Simulation summary

At the r2SCAN level, BaSrAg4Ge2Si2 [Amm2] (+3% biaxial strain parallel to (001)) (remark: doubtful) shows an energy difference ΔE with respect to the unstrained lattice of 12.56 meV/atom.